DFT results

At the r2SCAN level, the (10-14) surface of Pb5Hf4ZrO15 (R3c) shows an E_surf of 1.19 J m⁻².
At the optB86b-vdW level, a (001) slab of tetragonal Bi2Hf3 (I4/mmm) shows an E_surf of 0.44 J m⁻².
According to r2SCAN, the (130) surface of Hf3Pt3CuInSn2 (Imm2) has an E_surf of 1.90 J m⁻².
At the r²SCAN+rVV10 level, a (110) slab of cubic PaTlO3 (Pm-3m) shows an E_surf of 1.16 J m⁻².
According to r²SCAN+rVV10, the (10-14) surface of Mg4Se3S (P-6m2) has an E_surf of 0.80 J m⁻².
According to r2SCAN, a (10-10) slab of β-Si3N4 (P63/m) (remark: may be polar) has an E_surf of 2.62 J m⁻². As measured, Si3N4 (phase not stated) has a mean surface energy of 1.8 J/m² (clean powder surface).
At the r2SCAN level, a (100) slab of tetragonal Al17ZnPt9 (I-4m2) shows an E_surf of 1.46 J m⁻².
At the r2SCAN level, a (331) slab of pyrochlore Ti2Y2O7 shows an E_surf of 1.30 J m⁻².